r2SCAN+rVV10 run on polar o-ZrO2 with 3.12% of the cations replaced by Mg and 1.56% of the O sites left vacant as compensation, (111) film, +1% epitaxial strain, one Zr31MgO63 SQS supercell finished: effective coordination number of magnesium = 5.4, mean interatomic distance from Mg to its bonded neighbors = 2.113 Å, effective coordination number of zirconium = 6.6, mean interatomic distance from Zr to its bonded neighbors = 2.148 Å, effective coordination number of oxygen = 3.4, mean interatomic distance from O to its bonded neighbors = 2.147 Å
r2SCAN+rVV10 run on polar o-HfO2 with 3.12% of the cations replaced by Mg and 1.56% of the O sites left vacant as compensation, on a (111) polar-phase template at -1% epitaxial strain, in its own energetically favored orientation, one Hf31MgO63 quasirandom configuration finished: effective coordination number of magnesium = 5.6, mean interatomic distance from Mg to its bonded neighbors = 2.094 Å, effective coordination number of hafnium = 6.7, mean interatomic distance from Hf to its bonded neighbors = 2.122 Å, effective coordination number of oxygen = 3.4, mean interatomic distance from O to its bonded neighbors = 2.120 Å